DFT results

- Al2NP (R3m), Ga substituting for Al (4-fold site), 1 in 14: hybrid DFT (HSE06) theoretical HOMO-LUMO gap 0.181 eV
- gallium aluminum oxide GaAlO3 (R32), P-on-O substitution (P_O) (site 1 of 2), 1-in-24 replacement: HSE06@PBE theoretical HOMO-LUMO gap 1.851 eV, cell spin magnetic moment 1 Bohr magnetons, highest spin moment of any atom 0.279 Bohr magnetons
- ordered Si0.5Ge0.5 (P63mc), Sb-on-Ge substitution (Sb_Ge) (site 1 of 2), 1-in-16 replacement: GFN1-xTB (tight binding) theoretical HOMO-LUMO gap 0.000 eV
- β-HgS, Li-on-Hg substitution (Li_Hg), 1-in-16 replacement: DFT (LDA) theoretical HOMO-LUMO gap 0.000 eV
- sodium cobalt fluoride NaCoF4 (Cmmm): hybrid DFT (HSE06) theoretical HOMO-LUMO gap 4.108 eV, highest spin moment of any atom 3.296 Bohr magnetons
- scandium indium aluminum nitride ScInAlN3 (P3m1), Zr-on-In substitution (Zr_In), 1-in-4 replacement: DFT (r2SCAN) theoretical HOMO-LUMO gap 0.000 eV
- GaAl5P3As3 (P3m1), neutral P-on-Ga antisite, 48-atom cell: DFT-PBEsol theoretical HOMO-LUMO gap 0.000 eV
- MoSSe (P3m1), Sb substituting for Mo (site 4 of 4), 8.33% Sb: r2SCAN+rVV10 theoretical HOMO-LUMO gap 0.000 eV